DFT results

DFT-LDA gives a platinum-on-nickel substitution in NiSe2 (I4_1/amd, no. 141) (sublattice concentration 1/8) an electronic density of states near the Fermi level (within about 0.4 eV) of 0.482 states/eV per atom. r2SCAN meta-GGA predicts that TiSnSi2O8 (Pmmm, no. 47) has an average electron effective mass of 1.03 mₑ. MEAM (force field) predicts that Ti2Pd5 (C2/c, no. 15) has a bulk modulus B0 of 176 GPa. GGA-PBEsol predicts that a neutral antimony vacancy defect in CaSb (P6_3/mmc, no. 194) (32-atom supercell) has a calculated energy of the lowest unoccupied state relative to the highest occupied state of 0.000 eV. HSE06 hybrid DFT gives a gold-on-copper substitution in HfCu2 (P6/mmm, no. 191) (sublattice concentration 1/24) an electronic density of states near the Fermi level (within about 0.4 eV) of 0.404 states/eV per atom. r2SCAN meta-GGA predicts that neutral interstitial germanium in Ge6Si5C3 (Cm, no. 8) (28-atom supercell) has an electronic density of states near the Fermi level (within about 0.4 eV) of 0.112 states/eV per atom. r2SCAN meta-GGA gives the (11-20) facet of VHf2TaC4 (R-3m, no. 166) (6.3 Å thick) a mean nearest-neighbor separation of 2.046 Å, a z_max − z_min of the slab's atomic positions of 4.764 Å and a smallest interatomic separation of 1.906 Å. MVS gives the (110) facet of Zr2AuB2 (Cmmm, no. 65) (9.1 Å thick) an electronic density of states near the Fermi level (within about 0.2 eV) of 0.587 states/eV per atom. DFT-LDA gives SrRu2Ge2 (I4/mmm, no. 139) an average volume per atom of 18.4 A^3/atom. r²SCAN+D3(BJ) predicts that TiBr2 (Cm, no. 8) (remark: doubtful) has an average electron effective mass of 1.09 mₑ. GGA-PBEsol predicts that the (010) facet of Ru3Co2Ni2 (Cm, no. 8) (3.9 Å thick) has a mean nearest-neighbor separation of 2.378 Å, a z_max − z_min of the slab's atomic positions of 2.396 Å and a smallest interatomic separation of 2.256 Å. r2SCAN meta-GGA predicts that the (110) facet of Y3Co2Ni (P4/mmm, no. 123) (7.0 Å thick) has an electronic density of states near the Fermi level (within about 0.2 eV) of 0.696 states/eV per atom, a spin polarization near EF of -13.36 % and a max. atomic spin moment ms of 1.544 Bohr magnetons. r2SCAN meta-GGA predicts that the (101) facet of MnAl (P4/mmm, no. 123) (12.8 Å thick) (remark: doubtful: it includes the strain energy of another functional's geometry) has a surface energy γ of 1.70 J m-2. GGA-PBEsol gives a cadmium-on-nickel substitution in BaNiO3 (P6_3mc, no. 186) (sublattice concentration 1/6) a unit cell dimension a of 5.589 Å, a cell length c of 4.994 Å, an average distance from the dopant site to its 6 nearest neighbors of 2.215 Å and a change in average atomic volume of 4.275 %. HISS gives BeLa3AlS7 (P63) a calculated widest gap in the density of states around EF of 3.445 eV and a calculated energy of the lowest unoccupied state relative to the highest occupied state of 3.445 eV. r2SCAN meta-GGA gives the (010) facet of Ba3Ag4Sn2 (C2/m, no. 12) (4.8 Å thick) a surface energy γ of 0.64 J m-2.